TaNb2B6 (R-3m) / DFT-LDA / electronic DOS in a window of about ±0.2 eV centered on the Fermi energy: 0.330 states/eV per atom
fcc Pd / TPSS / electronic DOS in a window of about ±0.2 eV centered on the Fermi energy: 2.217 states/eV per atom / ⟨vF⟩: 2.900 10⁵ m/s / direction-averaged ωp: 7.270 eV / orientation-averaged ρλ product: 4.300 10⁻¹⁶ Ω m²; vs experiment: plasma energy 6.5 eV (crystalline, Drude fit)
trigonal Si₅C (P3m1), at 6 gigapascals / GGA-PBEsol / electronic DOS in a window of about ±0.2 eV centered on the Fermi energy: 0.171 states/eV per atom
Pd2AgZn (Fm-3m), at 12 GPa / HISS / electronic DOS in a window of about ±0.2 eV centered on the Fermi energy: 0.114 states/eV per atom
trigonal Co₂ZrP₂ (P3̄m1), at 1.5 gigapascals / mBEEF / electronic DOS in a window of about ±0.2 eV centered on the Fermi energy: 0.792 states/eV per atom
Ta3Cu2 (I4/mmm) / DFT-LDA / electronic DOS in a window of about ±0.2 eV centered on the Fermi energy: 0.565 states/eV per atom
tetragonal Al₂VZr (P4/mmm) / WC / electronic DOS in a window of about ±0.2 eV centered on the Fermi energy: 0.701 states/eV per atom
orthorhombic VTa₂Si₂Ge (Cmmm) / r²SCAN / electronic DOS in a window of about ±0.2 eV centered on the Fermi energy: 0.494 states/eV per atom / direction-averaged ωp: 6.130 eV / orientation-averaged ρλ product: 9.264 10⁻¹⁶ Ω m²